DFT results

1. fluorinated bixbyite In₂O₃(111) at a bridging F coverage of 3.4 nm⁻², surface F atom (bonded to Si of the adsorbate; 0.3 Å above the adsorbate-free surface's top heavy atom) beside reacted SiMe3Cl (split into C3H9FSi (with F from the slab, with no bond to the surface) and Cl (on In)), θ = 0.56 nm⁻²: r2SCAN+rVV10 (remark: other products may be lower) distance from surface F to the bonded Si atom of the adsorbate 1.66 angstrom